DFT results

HSE06+D3 gives a nanosheet of monoclinic As1 Se2 [C2/m] (3 layers) a cleavage energy of 0.25 J/m^2.
HSE06 predicts that the (010) surface of triclinic Mg1 O3 Ti1 [P-1] (9.7 Å film) has a calculated E_gap of 5.10 eV. When bulk Mg1 O3 Ti1 (R-3) is measured, the band gap is 3.7 eV (298 K).
r2SCAN+rVV10 gives Ge substituting for As (site 4 of 5) in In3GaAs4 [Amm2] (1 in 16) (remark: doubtful: it includes the strain energy of another functional's geometry) a substitutional energy of 1.41 eV.
r2SCAN+SOC gives a neutral He interstitial in WPt6Zn [P4/mmm] (32-atom cell) a N(E) within ~0.4 eV of EF of 0.509 states/eV per atom.
MEAM (force field) gives tetragonal Mg2 Y1 [I41/amd] a lowest zone-centre optic mode frequency (negative when imaginary) of 62.11 cm^-1.
GGA-PBEsol predicts that the (11-20) surface of BeZn2Se2Te [P3m1] (6.0 Å film) has an electron affinity of 3.95 eV.
r2SCAN+SOC gives a neutral In-on-La antisite in La2NiIn10 [I4/mmm] (26-atom cell, from the pure elements) (remark: doubtful) a formation energy of 2.35 eV.
r²SCAN predicts that Rh_Ir in cubic Hf1 Ir2 Mn1 [Fm-3m] (1 in 16) has a substitutional energy of -0.10 eV.
GGA-PBEsol gives the (100) surface of tetragonal Hg2 In2 Sr1 [I4/mmm] (4.6 Å film) (remark: doubtful) a N(E) within ~0.2 eV of EF of 0.755 states/eV per atom.
LDA predicts that Ga_Ge (site 2 of 3) in hexagonal Ge6 Mn6 Zr1 [P6/mmm] (16.7% Ga) has a N(E) within ~0.4 eV of EF of 0.788 states/eV per atom, a spin polarization near EF of 26.03 %, a net spin magnetization integrated over the cell of 10.18 μ_B and a highest spin moment of any atom of 1.734 μ_B.
SevenNet-0 (machine-learned potential) predicts that the (010) surface of orthorhombic Ag2 F8 Ga1 Ni1 [Cmmm] (3.7 Å film) has an E_surf of 0.11 J/m^2.
PET-MAD-S 1.6 (machine-learned potential) predicts that the (311) surface of cubic Ag3 Pt1 [Pm-3m] (7.3 Å film) has an E_surf of 1.33 J/m^2.
HSE06 predicts that H_i^0 in orthorhombic Au3 Ba2 Cu1 [Fmmm] (36-atom cell, from the pure elements) (remark: doubtful: it includes the strain energy of another functional's geometry) has a formation energy of 0.02 eV.
r²SCAN predicts that a neutral Ca vacancy (site 2 of 3) in Ca5Pd4Au [P4/mmm] (40-atom cell) has a N(E) within ~0.4 eV of EF of 0.348 states/eV per atom.
HSE06+D3 gives BiSbSe3 [Cm] a calculated E_gap of 0.78 eV.
HISS gives the (101) surface of La2Y4Sn3O2 [I4/mmm] (9.1 Å film) a calculated E_gap of 0.00 eV.